According to PBEsol+DMFT at 600 K with no U on the anions, paramagnetic, at long wavelengths, CaFeO2 [R-3m, no. 166] has a static electronic refractive index (DFT+DMFT) of 2.038. At the PBEsol+DMFT at 600 K with no U on the anions, paramagnetic, at long wavelengths level, BaSrMn2O6 [P63/mmc] (double counting: following, bands: pbesol, kelvin: 600, wavelength: 633) shows a static electronic refractive index (DFT+DMFT) of 2.62. At the r²SCAN+DMFT at 600 K with no U on the anions, paramagnetic, at long wavelengths level, LiVO(PO4)·2H2O [Cmce, no. 64] shows a static electronic refractive index (DFT+DMFT) of 1.742. According to r²SCAN+DMFT at 600 K with no U on the anions, paramagnetic, at long wavelengths, MgNi2O3 [Immm] has a static electronic refractive index (DFT+DMFT) of 1.88. According to r²SCAN+DMFT at 600 K with no U on the anions, paramagnetic, at long wavelengths, ZnVO(SeO3)2 [P21/c, no. 14] has a static electronic refractive index (DFT+DMFT) of 2.012. At the r²SCAN+DMFT at 600 K with a U on the anions, paramagnetic, at long wavelengths level, GaVO3 [R-3, no. 148] (double counting: following, bands: r2scan, kelvin: 600, wavelength: 633) shows a static electronic refractive index (DFT+DMFT) of 1.96. According to PBEsol+DMFT at 600 K with no U on the anions, paramagnetic, at long wavelengths, BaSrFe4O8 [P-31m, no. 162] has a static electronic refractive index (DFT+DMFT) of 1.89. According to r²SCAN+DMFT at 600 K with no U on the anions, paramagnetic, at long wavelengths, Rb2V3O8 [P4bm] has a static electronic refractive index (DFT+DMFT) of 2.019. At the r²SCAN+DMFT at 600 K with a U on the anions, paramagnetic, at long wavelengths level, NiTaO4 [I41md, no. 109] (double counting: following, bands: r2scan, kelvin: 600, wavelength: 633) shows a static electronic refractive index (DFT+DMFT) of 3.45. At the r²SCAN+DMFT at 600 K with no U on the anions, paramagnetic, at long wavelengths level, NiAs2O6 [P-31m, no. 162] shows a static electronic refractive index (DFT+DMFT) of 2.02. At the r²SCAN+DMFT at 600 K with no U on the anions, paramagnetic, at long wavelengths level, InWO4 [Cmmm] shows a static electronic refractive index (DFT+DMFT) of 2.64. At the r²SCAN+DMFT at 600 K with no U on the anions, paramagnetic, at long wavelengths level, SrNi2(AsO4)2 [R-3, no. 148] shows a static electronic refractive index (DFT+DMFT) of 1.894. At the PBEsol+DMFT at 600 K with no U on the anions, paramagnetic, at long wavelengths level, FeSb2O4 [P42/mbc, no. 135] shows a static electronic refractive index (DFT+DMFT) of 2.284. At the r²SCAN+DMFT at 600 K with no U on the anions, paramagnetic, at long wavelengths level, nickel tungstate (NiWO4) [P2/c, no. 13] shows a static electronic refractive index (DFT+DMFT) of 2.313. According to PBEsol+DMFT at 600 K with no U on the anions, paramagnetic, at long wavelengths, CaFeTeO6 [P312, no. 149] has a static electronic refractive index (DFT+DMFT) of 2.484. At the r²SCAN+DMFT at 600 K with no U on the anions, paramagnetic, at long wavelengths level, Mn3Si2Se6 [P-31c, no. 163] shows a static electronic refractive index (DFT+DMFT) of 2.568. At the r²SCAN+DMFT at 600 K with a U on the anions, paramagnetic, at long wavelengths level, AlVO3 [R-3, no. 148] (double counting: following, bands: r2scan, kelvin: 600, wavelength: 633) shows a static electronic refractive index (DFT+DMFT) of 1.85. According to r²SCAN+DMFT at 600 K with no U on the anions, paramagnetic, at long wavelengths, β-nickel pyrophosphate has a static electronic refractive index (DFT+DMFT) of 1.71. At the r²SCAN+DMFT at 600 K with no U on the anions, paramagnetic, at long wavelengths level, Ga2V3O8 [C2/c, no. 15] shows a static electronic refractive index (DFT+DMFT) of 2.58.